First-principles data

We ran r2SCAN+rVV10 on Ga2GeSb (No. 160) (NSP calculation) and found that its formation enthalpy is -0.03 eV per atom.
We ran r2SCAN on AlNaTe2(110) (No. 122) and found that its surface formation energy is 0.34 J m⁻².
We ran r2SCAN on LaZrO2 (P21212) and found that its crystal density is 6.09 g/cm3, its energy relative to competing phases is 126 meV per atom, its atomisation energy per atom is 6.75 eV per atom and its N(E_F) is 0.22 per eV per atom.
We ran r2SCAN+rVV10 on Al2BiSe5 (No. 12) and found that its formation enthalpy is -0.63 eV per atom.
When SrSO4 (I41/a) is calculated with r2SCAN, the crystal density is 3.98 g/cm3 and the atomisation energy per atom is 5.07 eV per atom. As measured, SrSO4 (celestite, Pnma) has a density of 4 g/cm³ (specific gravity).
We ran r2SCAN on Ba3CS (C2/m) and found that its crystal density is 3.74 g/cm3, its energy relative to competing phases is 18 meV per atom, its atomisation energy per atom is 4.33 eV per atom and its N(E_F) is 0.32 per eV per atom.
We ran r2SCAN on Ir3WSi4 (No. 11) and found that its crystal density is 12.40 g/cm3, its atomisation energy per atom is 6.55 eV per atom and its N(E_F) is 0.364 per eV per atom.
We ran r2SCAN on NiCrSi2 (No. 55) and found that its formation enthalpy is -0.28 eV per atom.